DFT results

According to DFT-r2SCAN, an O atom (bonded to 2 Ga and 1 Zn; 2.95 Å from the defect) at an O vacancy holding two H (charge 0; as two H on metals; the missing O was bonded to 1 Ga and 2 Zn; nearest metals Zn at 1.7 Å, Ga at 2.2 Å, Zn at 2.6 Å, Zn at 3.3 Å and Ga at 3.7 Å) in InGaZnO₄ in a low-density amorphous state at 5.53 g/cm³ (remark: not checked against measurements; a learned potential made the glass; includes a lasting rearrangement of the glass; with the core hole its sign may differ) has an O 1s BE shift (initial state only) vs. mean O BE of the defect-free film of -0.43 eV and an O 1s binding energy shift in the initial-state approximation, relative to the same atom without the defect of -0.17 eV.